Formula	Symmetry	experiment	Method	Remark	Result
ordered Hg<sub>0.5</sub>Zn<sub>0.5</sub>S	P3m1	-	Stillinger-Weber (force field)	-	Hill shear modulus 28.08 GPa; Young's modulus E in the Hill approximation 76.04 GPa; c<sub>11</sub> 130.3 GPa; c<sub>12</sub> 67.35 GPa; c<sub>13</sub> 63.89 GPa; c<sub>33</sub> 130.0 GPa
SnAl2GeO6	R3	-	SevenNet-0 (machine-learned potential)	-	Hill shear modulus 64.55 GPa; Young's modulus E in the Hill approximation 170.4 GPa; c<sub>11</sub> 280.9 GPa; c<sub>12</sub> 129.1 GPa; c<sub>13</sub> 88.08 GPa; c<sub>33</sub> 255.6 GPa
TiV<sub>3</sub>Co<sub>8</sub>Sn<sub>4</sub>	Pm-3m	-	MACE-MPA-0 (machine-learned potential)	-	Hill shear modulus 26.82 GPa; Young's modulus E in the Hill approximation 76.62 GPa; frequency of the highest optical mode at Γ in the computed cell 241.8 cm^-1; mixing energy relative to VCo<sub>2</sub>Sn and TiCo<sub>2</sub>Sn in the Fm-3m structure 0.593 meV atom⁻¹; Poisson's ratio from the Hill-averaged bulk and shear moduli 0.428
ordered Ga<sub>0.6</sub>Al<sub>0.4</sub>As<sub>0.8</sub>P<sub>0.2</sub>	Cm	-	GFN1-xTB (tight binding)	-	Hill shear modulus 31.28 GPa; Young's modulus E in the Hill approximation 80.42 GPa; frequency of the highest optical mode at Γ in the computed cell 387.8 cm^-1; mixing energy relative to Ga<sub>3</sub>Al<sub>2</sub>P<sub>5</sub> and Ga<sub>3</sub>Al<sub>2</sub>As<sub>5</sub> in the Cm structure -13.77 meV atom⁻¹
ordered In<sub>0.25</sub>Ga<sub>0.75</sub>Sb	Pmm2	-	MACE-MPA-0 (machine-learned potential)	-	Hill shear modulus 23.31 GPa; Young's modulus E in the Hill approximation 60.00 GPa; Poisson's ratio from the Hill-averaged bulk and shear moduli 0.287; theoretical Vickers hardness (H<sub>v</sub>, empirical model) 3.520 GPa; speed of sound (longitudinal, polycrystalline) 3.808 km s⁻¹; transverse wave speed c<sub>T</sub> in a polycrystalline solid 2.082 km s⁻¹
ordered La<sub>6</sub>Al<sub>0.5</sub>Ga<sub>0.5</sub>As	I4/mmm	-	PET-OMat-S (machine-learned potential)	-	Hill shear modulus 22.10 GPa; Young's modulus E in the Hill approximation 56.37 GPa; frequency of the highest optical mode at Γ in the computed cell 169.6 cm^-1; mixing energy relative to La<sub>6</sub>GaAs and La<sub>6</sub>AlAs in the P4/mmm structure 0.192 meV atom⁻¹
CdZnO2	Cmmm	-	MACE-MPA-0 (machine-learned potential)	-	Hill shear modulus 23.65 GPa; Young's modulus E in the Hill approximation 65.82 GPa; Poisson's ratio from the Hill-averaged bulk and shear moduli 0.392; speed of sound (longitudinal, polycrystalline) 4.832 km s⁻¹; transverse wave speed c<sub>T</sub> in a polycrystalline solid 2.040 km s⁻¹; Debye temperature from elastic constants 276.5 K
SnSiGe2	P-4m2	-	GFN1-xTB (tight binding)	-	Hill shear modulus 26.95 GPa; Young's modulus E in the Hill approximation 71.93 GPa; mixing energy relative to SiGe and SnGe in the F-43m structure -32.04 meV atom⁻¹; Poisson's ratio from the Hill-averaged bulk and shear moduli 0.335; speed of sound (longitudinal, polycrystalline) 4.750 km s⁻¹; transverse wave speed c<sub>T</sub> in a polycrystalline solid 2.369 km s⁻¹
Ni<sub>2</sub>BiAsP<sub>2</sub>	P2<sub>1</sub>	-	PET-OMat-S (machine-learned potential)	-	Hill shear modulus 45.98 GPa; Young's modulus E in the Hill approximation 120.5 GPa; frequency of the highest optical mode at Γ in the computed cell 353.3 cm^-1; mixing energy relative to NiAsP and NiBiP in the Pca21 structure 38.25 meV atom⁻¹
PdAuSn<sub>8</sub>	C222	-	MACE-MPA-0 (machine-learned potential)	-	Hill shear modulus 9.86 GPa; Young's modulus E in the Hill approximation 27.84 GPa; Poisson's ratio from the Hill-averaged bulk and shear moduli 0.411; speed of sound (longitudinal, polycrystalline) 2.824 km s⁻¹; transverse wave speed c<sub>T</sub> in a polycrystalline solid 1.097 km s⁻¹; Debye temperature from elastic constants 126.0 K
Nowotny–Juza LiZnAs	-	-	PET-OMAD-S (machine-learned potential)	-	Hill shear modulus 41.46 GPa; Young's modulus E in the Hill approximation 100.3 GPa; c<sub>11</sub> 103.3 GPa; c<sub>12</sub> 34.75 GPa; c<sub>44</sub> 47.07 GPa; Poisson's ratio from the Hill-averaged bulk and shear moduli 0.210
WZ AlAs	-	AlAs (F-43m): shear modulus 44 GPa, Young's modulus 116 GPa	PET-OMat-S (machine-learned potential)	-	Hill shear modulus 40.38 GPa; Young's modulus E in the Hill approximation 100.9 GPa; c<sub>11</sub> 126.2 GPa; c<sub>12</sub> 45.26 GPa; c<sub>13</sub> 30.14 GPa; c<sub>33</sub> 139.3 GPa
InBNSb	P3m1	-	PET-OMAD-S (machine-learned potential)	-	Hill shear modulus 41.71 GPa; Young's modulus E in the Hill approximation 109.2 GPa; c<sub>11</sub> 171.7 GPa; c<sub>12</sub> 66.03 GPa; c<sub>13</sub> 42.31 GPa; c<sub>33</sub> 217.8 GPa
Al<sub>7</sub>BSb<sub>4</sub>As<sub>4</sub>	Pm	-	MACE-MPA-0 (machine-learned potential)	-	Hill shear modulus 24.54 GPa; Young's modulus E in the Hill approximation 64.92 GPa; frequency of the highest optical mode at Γ in the computed cell 417.1 cm^-1; mixing energy relative to B<sub>2</sub>SbAs and Al<sub>2</sub>SbAs in the R3m structure 99.59 meV atom⁻¹; Poisson's ratio from the Hill-averaged bulk and shear moduli 0.323; theoretical Vickers hardness (H<sub>v</sub>, empirical model) 3.706 GPa
LiGaSe<sub>2</sub>	I-42d	-	MACE-MPA-0 (machine-learned potential)	-	Hill shear modulus 17.58 GPa; Young's modulus E in the Hill approximation 44.44 GPa; c<sub>11</sub> 43.97 GPa; c<sub>12</sub> 18.60 GPa; c<sub>13</sub> 28.01 GPa; c<sub>33</sub> 50.66 GPa
ordered Sc<sub>0.5</sub>In<sub>0.5</sub>N	C2/m	-	GGA-PBEsol	-	Hill shear modulus 115.0 GPa; Young's modulus E in the Hill approximation 288.3 GPa
Al<sub>3</sub>GaInB<sub>3</sub>N<sub>8</sub>	No. 6	-	PET-OMAD-S (machine-learned potential)	-	Hill shear modulus 120.6 GPa; Young's modulus E in the Hill approximation 306.7 GPa; frequency of the highest optical mode at Γ in the computed cell 1087 cm^-1; Poisson's ratio from the Hill-averaged bulk and shear moduli 0.272; speed of sound (longitudinal, polycrystalline) 9.141 km s⁻¹; transverse wave speed c<sub>T</sub> in a polycrystalline solid 5.118 km s⁻¹
ordered Mg<sub>0.5</sub>Zn<sub>0.5</sub>Ge<sub>2</sub>O<sub>5</sub>	Amm2	-	GGA-PBE	-	Hill shear modulus 66.82 GPa; Young's modulus E in the Hill approximation 176.3 GPa; frequency of the highest optical mode at Γ in the computed cell 809.7 cm^-1; mixing energy relative to MgGe<sub>2</sub>O<sub>5</sub> and ZnGe<sub>2</sub>O<sub>5</sub> in the Cmcm structure 0.241 meV atom⁻¹; Poisson's ratio from the Hill-averaged bulk and shear moduli 0.320; speed of sound (longitudinal, polycrystalline) 7.064 km s⁻¹
WVO4	Cmmm	-	PET-OMat-S (machine-learned potential)	doubtful: it relaxed to a cell whose proportions differ from the given one's by over 8%	Hill shear modulus 81.55 GPa; Young's modulus E in the Hill approximation 216.7 GPa
GeC<sub>7</sub>	P-43m	-	GFN1-xTB (tight binding)	-	Hill shear modulus 280.7 GPa; Young's modulus E in the Hill approximation 676.9 GPa; alloy formation energy referenced to the Fd-3m phases of germanium and carbon 960.4 meV atom⁻¹; Poisson's ratio from the Hill-averaged bulk and shear moduli 0.206; theoretical Vickers hardness (H<sub>v</sub>, empirical model) 42.38 GPa; speed of sound (longitudinal, polycrystalline) 12.89 km s⁻¹
zinc-blende MgO	-	MgO (Fm-3m): Young's modulus 310 GPa (ceramic, 298 K); MgO (rock salt, Fm-3m): shear modulus 130 GPa (293 K)	rigid-ion Morse (force field)	-	Hill shear modulus 29.96 GPa; Young's modulus E in the Hill approximation 83.03 GPa; c<sub>11</sub> 135.6 GPa; c<sub>12</sub> 114.2 GPa; c<sub>44</sub> 57.88 GPa
Fe<sub>4</sub>Pt<sub>3</sub>Pd	Cmmm	-	EAM (force field)	-	Hill shear modulus 57.78 GPa; Young's modulus E in the Hill approximation 158.5 GPa; Poisson's ratio from the Hill-averaged bulk and shear moduli 0.372
Hf<sub>4</sub>CN<sub>3</sub>	C2/m	-	SevenNet-0 (machine-learned potential)	-	Hill shear modulus 108.9 GPa; Young's modulus E in the Hill approximation 286.0 GPa; Poisson's ratio from the Hill-averaged bulk and shear moduli 0.313; speed of sound (longitudinal, polycrystalline) 5.460 km s⁻¹; transverse wave speed c<sub>T</sub> in a polycrystalline solid 2.850 km s⁻¹; Debye temperature from elastic constants 415.9 K
AlGaB<sub>3</sub>N<sub>2</sub>P<sub>3</sub>	Cm	-	MACE-MPA-0 (machine-learned potential)	-	Hill shear modulus 38.82 GPa; Young's modulus E in the Hill approximation 101.1 GPa; frequency of the highest optical mode at Γ in the computed cell 765.5 cm^-1